Compound	System	Functional	Remark	Result
amorphous InZnO_x (In/Zn = 1/2)	Zn atom (bonded to 4 O; 3.62 Å from the defect) at an O vacancy holding two H (charge +2; as one H on metal and a hydroxyl; the missing O was bonded to 2 In and 1 Zn; nearest metals Zn at 1.9 Å, In at 2.0 Å, In at 2.0 Å, In at 3.2 Å and Zn at 3.9 Å)	HSE06 on r2SCAN geometries	such values missed their lab check; a learned potential made the glass	⁶⁷Zn quadrupolar coupling constant C_Q 18.1 MHz
amorphous mixed oxide of indium, gallium and zinc in the atomic proportions 5:1:3	Zn atom (bonded to 3 O; to 4 O without the defect; 3.83 Å from the defect) at an O vacancy holding one H (charge -1; as H on metal; the missing O was bonded to 4 In; nearest metals In at 1.7 Å, In at 1.8 Å, In at 2.2 Å, In at 2.4 Å and Zn at 3.2 Å)	DFT-r2SCAN	such values missed their lab check; a learned potential made the glass; it may ionize in a larger cell; metals trap two of the electrons, and in HSE06 such forms are almost never as stable as charge +1	⁶⁷Zn quadrupolar coupling constant C_Q 45.9 MHz; EFG tensor asymmetry 0.64
amorphous mixed oxide of indium, gallium and zinc in the atomic proportions 1:3:2	Zn atom (bonded to 4 O; 3.30 Å from the defect) at an O vacancy (charge 0; the missing O was bonded to 1 In and 2 Ga; nearest metals Ga at 1.6 Å, Ga at 1.8 Å, In at 2.5 Å, Ga at 3.0 Å and Zn at 3.2 Å)	DFT-r2SCAN	such values missed their lab check; a learned potential made the glass	⁶⁷Zn quadrupolar coupling constant C_Q -23.1 MHz; EFG tensor asymmetry 0.83
amorphous mixed oxide of indium, gallium and zinc in the atomic proportions 2:1:3	Zn atom (neighbours O at 1.93, 2.03, 2.09 and 2.09 Å; H at 1.74 Å; nearest metal Zn at 3.04 Å; 1.74 Å from the defect) at interstitial H (charge -1; as H on metal; nearest metals Zn at 1.7 Å, In at 1.8 Å, Zn at 2.7 Å, Zn at 2.8 Å and Zn at 3.0 Å)	HSE06 on r2SCAN geometries	such values missed their lab check; a learned potential made the glass; usually not the lowest form at this charge; includes a lasting rearrangement of the glass	⁶⁷Zn quadrupolar coupling constant C_Q -8.7 MHz; EFG tensor asymmetry 0.52
amorphous GaZnO_x (Ga/Zn = 2/1)	Zn atom (bonded to 3 O and 1 H; to 4 O without the defect; 1.69 Å from the defect) at an O vacancy holding one H (charge +1; as H on metal; the missing O was bonded to 2 Ga and 1 Zn; nearest metals Zn at 1.7 Å, Ga at 1.8 Å, Ga at 3.1 Å, Ga at 3.3 Å and Ga at 3.3 Å)	HSE06 on r2SCAN geometries	such values missed their lab check; a learned potential made the glass; the sign means little, as η is near 1	⁶⁷Zn quadrupolar coupling constant C_Q 12.5 MHz
amorphous mixed oxide of indium, gallium and zinc in the atomic proportions 1:1:4	Zn atom (bonded to 4 O; 3.72 Å from the defect) at an O vacancy holding one H (charge -1; as H on metal; the missing O was bonded to 2 Ga and 2 Zn; nearest metals Zn at 1.3 Å, Ga at 1.9 Å, Ga at 2.4 Å, Zn at 2.5 Å and Zn at 2.9 Å)	HSE06 on r2SCAN geometries	such values missed their lab check; a learned potential made the glass; metals trap two of the electrons, and in HSE06 such forms are almost never as stable as charge +1	⁶⁷Zn quadrupolar coupling constant C_Q 23.4 MHz
amorphous mixed oxide of indium, gallium and zinc in the atomic proportions 1:4:1	Zn atom (bonded to 3 O; to 4 O without the defect; 1.92 Å from the defect) at an O vacancy (charge 0; the missing O was bonded to 1 Ga and 2 Zn; nearest metals Zn at 1.5 Å, Ga at 1.7 Å, Zn at 1.9 Å, Ga at 3.2 Å and In at 3.6 Å)	HSE06 on r2SCAN geometries	such values missed their lab check; a learned potential made the glass; includes a lasting rearrangement of the glass; the sign means little, as η is near 1	⁶⁷Zn quadrupolar coupling constant C_Q -30.2 MHz
amorphous InZnO_x (In/Zn = 1/3)	Zn atom (bonded to 5 O; 3.36 Å from the defect) at an O vacancy holding two H (charge 0; as two H on metals; the missing O was bonded to 3 In and 1 Zn; nearest metals In at 1.7 Å, Zn at 2.3 Å, In at 2.4 Å, In at 2.7 Å and In at 3.6 Å)	DFT-r2SCAN	such values missed their lab check; a learned potential made the glass	⁶⁷Zn quadrupolar coupling constant C_Q 23.9 MHz; EFG tensor asymmetry 0.46
amorphous mixed oxide of indium, gallium and zinc in the atomic proportions 2:3:1	Zn atom (bonded to 4 O; 3.79 Å from the defect) at an O vacancy (charge 0; the missing O was bonded to 2 In and 2 Ga; nearest metals Ga at 1.7 Å, In at 1.9 Å, Ga at 2.6 Å, In at 2.7 Å and Ga at 3.6 Å)	LAK on r2SCAN geometries	such values missed their lab check; a learned potential made the glass	⁶⁷Zn quadrupolar coupling constant C_Q 21.5 MHz
amorphous InZnO_x (In/Zn = 2/1)	Zn atom (bonded to 4 O; 3.54 Å from the defect) at two interstitial H from a split H2 (charge 0; as one H on metal and a hydroxyl; the metals nearest to either H are Zn at 1.8 Å, In at 2.0 Å, Zn at 2.5 Å, In at 2.6 Å and In at 2.6 Å)	HSE06 on r2SCAN geometries	such values missed their lab check; a learned potential made the glass	⁶⁷Zn quadrupolar coupling constant C_Q 17.7 MHz
amorphous Ga-Zn oxide (Ga:Zn = 5:1)	Zn atom (bonded to 4 O; 3.79 Å from the defect) at an O vacancy (charge +2; the missing O was bonded to 3 Ga; nearest metals Ga at 1.7 Å, Ga at 2.4 Å, Ga at 2.7 Å, Ga at 2.9 Å and Ga at 3.2 Å)	DFT-r2SCAN	such values missed their lab check; a learned potential made the glass	⁶⁷Zn quadrupolar coupling constant C_Q 17.8 MHz; EFG tensor asymmetry 0.65
amorphous InGaZnO4 cooled from the melt at 270 K/ps	Zn atom (bonded to 3 O; to 5 O without the defect; 2.27 Å from the defect) at an O vacancy with one H 4.0 Å away (charge +1; as H on metal; the missing O was bonded to 1 In and 2 Zn; the metals nearest to the vacant site are Zn at 1.8 Å, In at 2.2 Å, Zn at 2.3 Å, In at 2.8 Å and Ga at 3.1 Å)	DFT-r2SCAN	such values missed their lab check; a learned potential made the glass; includes a lasting rearrangement of the glass	⁶⁷Zn quadrupolar coupling constant C_Q 48.2 MHz; EFG tensor asymmetry 0.56
amorphous InZnO_x (In/Zn = 1/5)	Zn atom (bonded to 4 O; 3.78 Å from the defect) at interstitial H (charge -1; as a hydroxyl; nearest metals Zn at 2.4 Å, Zn at 2.4 Å, In at 2.6 Å, Zn at 2.7 Å and In at 2.9 Å)	HSE06 on r2SCAN geometries	such values missed their lab check; a learned potential made the glass; it may ionize in a larger cell; metals trap two of the electrons, and in HSE06 such forms are almost never as stable as charge +1	⁶⁷Zn quadrupolar coupling constant C_Q 12.6 MHz
amorphous GaZnO_x (Ga/Zn = 1/2)	Zn atom (bonded to 4 O; 3.82 Å from the defect) at interstitial H (charge -1; as a hydroxyl; nearest metals Zn at 2.4 Å, Zn at 2.4 Å, Ga at 2.5 Å, Zn at 2.9 Å and Zn at 3.1 Å)	DFT-r2SCAN	such values missed their lab check; a learned potential made the glass; metals trap two of the electrons, and in HSE06 such forms are almost never as stable as charge +1; includes a lasting rearrangement of the glass; the sign means little, as η is near 1	⁶⁷Zn quadrupolar coupling constant C_Q 16.8 MHz; EFG tensor asymmetry 0.97
amorphous GaZnO_x (Ga/Zn = 1/5)	Zn atom (bonded to 4 O; 3.49 Å from the defect) at interstitial H (charge -1; as H on metal; nearest metals Zn at 1.6 Å, Zn at 1.7 Å, Zn at 3.1 Å, Zn at 3.5 Å and Ga at 3.5 Å)	LAK on r2SCAN geometries	such values missed their lab check; a learned potential made the glass; usually not the lowest form at this charge; includes a lasting rearrangement of the glass; the sign means little, as η is near 1	⁶⁷Zn quadrupolar coupling constant C_Q 8.4 MHz
amorphous InZnO_x (In/Zn = 1/1)	Zn atom (bonded to 4 O; 3.74 Å from the defect) at an O vacancy holding one H (charge +1; as H on metal; the missing O was bonded to 1 In and 2 Zn; nearest metals Zn at 1.7 Å, Zn at 1.9 Å, In at 2.2 Å, Zn at 3.3 Å and Zn at 3.5 Å)	LAK on r2SCAN geometries	such values missed their lab check; a learned potential made the glass	⁶⁷Zn quadrupolar coupling constant C_Q 22.0 MHz
amorphous In-Ga-Zn oxide (In:Ga:Zn = 1:3:6)	Zn atom (bonded to 4 O at 1.92 to 1.99 Å), defect-free, quenched sample 7	HSE06 on r2SCAN geometries	such values missed their lab check; a learned potential made the glass	⁶⁷Zn quadrupolar coupling constant C_Q 16.4 MHz
amorphous mixed oxide of indium, gallium and zinc in the atomic proportions 10:1:1	Zn atom (bonded to 4 O; 3.83 Å from the defect) at interstitial H (charge -1; as H on metal; nearest metals In at 1.9 Å, In at 2.0 Å, Zn at 2.5 Å, In at 3.0 Å and In at 3.6 Å)	HSE06 on r2SCAN geometries	such values missed their lab check; a learned potential made the glass; usually not the lowest form at this charge	⁶⁷Zn quadrupolar coupling constant C_Q 19.8 MHz
amorphous GaZnO_x (Ga/Zn = 1/1)	Zn atom (neighbours O at 1.86, 1.88 and 1.89 Å; nearest metal Zn at 2.98 Å; 2.13 Å from the defect) at an O vacancy (charge +2; the missing O was bonded to 4 Zn; nearest metals Zn at 1.8 Å, Zn at 2.1 Å, Zn at 2.4 Å, Zn at 2.5 Å and Ga at 3.0 Å)	HSE06 on r2SCAN geometries	such values missed their lab check; a learned potential made the glass	⁶⁷Zn quadrupolar coupling constant C_Q 56.0 MHz; EFG tensor asymmetry 0.37
amorphous In-Ga-Zn oxide (In:Ga:Zn = 4:1:1)	Zn atom (bonded to 5 O at 1.97 to 2.27 Å), defect-free, quenched sample 7	HSE06 on r2SCAN geometries	such values missed their lab check; a learned potential made the glass	⁶⁷Zn quadrupolar coupling constant C_Q -16.9 MHz
amorphous mixed oxide of indium, gallium and zinc in the atomic proportions 2:1:1	Zn atom (bonded to 5 O; 3.70 Å from the defect) at an O vacancy with one H 2.1 Å away (charge -1; as H on metal; the missing O was bonded to 2 In and 1 Ga; the metals nearest to the vacant site are Ga at 1.5 Å, In at 1.7 Å, In at 2.3 Å, Ga at 3.8 Å and In at 3.9 Å)	DFT-r2SCAN	such values missed their lab check; a learned potential made the glass; metals trap two of the electrons, and in HSE06 such forms are almost never as stable as charge +1	⁶⁷Zn quadrupolar coupling constant C_Q -10.5 MHz; EFG tensor asymmetry 0.75
amorphous In-Ga-Zn oxide (In:Ga:Zn = 5:1:6)	Zn atom (bonded to 4 O at 1.91 to 2.04 Å), defect-free, quenched sample 5	HSE06 on r2SCAN geometries	such values missed their lab check; a learned potential made the glass	⁶⁷Zn quadrupolar coupling constant C_Q 17.1 MHz